With SevenNet-l3i5 (machine-learned potential), we obtain for TaSbV2O10 [P4] (remark: doubtful) a bulk modulus B of 42 GPa. Calculations on CuGaSi [P-43m, cubic] with PET-OMat-S (machine-learned potential) yield a bulk modulus B of 85 GPa. Calculations on Zn$_2$Cl$_3$Br [P3m1, trigonal] with PBE+D3(BJ) yield a bulk modulus B of 24 GPa. With PBEsol, we obtain for Au [Fm-3m, cubic] a bulk modulus B of 175 GPa. In the lab, it shows a bulk modulus of 165 GPa (typical value).